DFT results

Crystal & Space group & System & Method & Remark & ω$_{max}$(Γ) [cm⁻¹] \\
\hline
Ga$_2$O$_2$Se & I4/mmm, no. 139 & - & PBE & without LO-TO splitting & 614 \\
HgZnTe$_2$ & R3m, no. 160 & -1.2% (0001) biaxial strain & PBE & without LO-TO splitting & 173 \\